Calculations on Ba3AuH5 (P-6m2) with r2SCAN yield a ΔHf of -0.60 eV atom⁻¹.